formula & symmetry & method & volume-specific absorption cross-section σ$_{abs}$/V of a small sphere in H₂O (400–700 nm) [μm²/μm³] & volume-specific absorption cross-section σ$_{abs}$/V of a small sphere in H₂O (700–1350 nm) [μm²/μm³] \\
\hline
ZrTa$_2$C$_2$ & Immm & DFT (r2SCAN) & 13 & 6.8 \\
ScHf$_3$Ru$_4$ & Pmmm & DFT (r2SCAN) & 11 & 5.0 \\
Pt$_5$Sn$_2$ & P4/mmm & DFT (r2SCAN) & 13 & 2.5 \\
Rh$_6$In$_5$Al & Cmmm & DFT (r2SCAN) & 18 & 7.7 \\
Ca$_2$ScPt$_3$Ge$_4$ & P-4m2 & DFT (r2SCAN) & 21 & 8.0 \\
LuMgAu$_2$ & Fm-3m & DFT (r2SCAN) & 41 & 1.4 \\
Cu$_6$AuAl$_2$ & P-1 & DFT (r2SCAN) & 24 & 1.4 \\
La$_3$Pd$_4$Al$_4$ & I-43m & DFT (r2SCAN) & 21 & 6.1 \\
C15 LaNi$_2$ & - & DFT (r2SCAN) & 10 & 4.4 \\
Sc$_4$MgCu & P4/mmm & DFT (r2SCAN) & 23 & 7.1 \\
YPtCuIn & F-43m & DFT (r2SCAN) & 28 & 3.9 \\
MnFeIr$_2$ & P4/mmm & DFT (r2SCAN) & 6.8 & 2.7 \\
Y3Mg3PdSi2 & P-62m & DFT (r2SCAN) & 15 & 5.6 \\
Mg8In5Sn & I-4 & DFT (r2SCAN) & 7.2 & 1.8 \\
Hf2TaRh & P4/mmm & DFT (r2SCAN) & 18 & 4.2 \\
Ca$_2$LaIr & Pnma & DFT (r2SCAN) & 23 & 7.0 \\